Calculated properties

With rVV10, we obtain for SnTe2 [I4/mmm, tetragonal] a formation energy per atom of -0.12 eV atom⁻¹. With MACE-MPA-0 (machine-learned potential), we obtain for Y3AlN4 [R3m, rhombohedral] a formation energy per atom of -1.30 eV atom⁻¹. With OFR2, we obtain for ordered Hf0.75Zr0.25N [Pmm2, orthorhombic] (remark: doubtful: it includes the strain energy of another functional's geometry) a formation energy per atom of -1.96 eV atom⁻¹. Calculations on CaMg3 [P6_3/mmc, hexagonal] with r2SCAN yield a formation energy per atom of -0.04 eV atom⁻¹. With r2SCAN, we obtain for ordered Cs0.5Rb1.5KAs [P3m1, trigonal] a formation energy per atom of -0.44 eV atom⁻¹. With MACE-MPA-0 (machine-learned potential), we obtain for Nb5Mn [Cmmm, orthorhombic] a formation energy per atom of -0.03 eV atom⁻¹. With PET-MAD-S 1.6 (machine-learned potential), we obtain for ordered Al2SnTe0.5S0.5 [I-4, tetragonal] a formation energy per atom of -0.22 eV atom⁻¹. Calculations on ordered FeTaTe0.5Se2.5 [Pm, monoclinic] with r2SCAN (remark: not the ground state; doubtful: it includes the strain energy of another functional's geometry) yield a formation energy per atom of -0.62 eV atom⁻¹. With HSE06, we obtain for Pd7Fe [Fm-3m, cubic] a formation energy per atom of -0.21 eV atom⁻¹. Calculations on Pd6Ag2B [Fm-3m, cubic] with BEEF-vdW yield a formation energy per atom of -0.18 eV atom⁻¹. Calculations on TaIr [Cmmm, orthorhombic] with optB86b-vdW (remark: doubtful: it includes the strain energy of another functional's geometry) yield a formation energy per atom of -0.55 eV atom⁻¹. With RPA@r2SCAN, we obtain for NaLi2F3 [Immm, orthorhombic] a formation energy per atom of -3.06 eV atom⁻¹.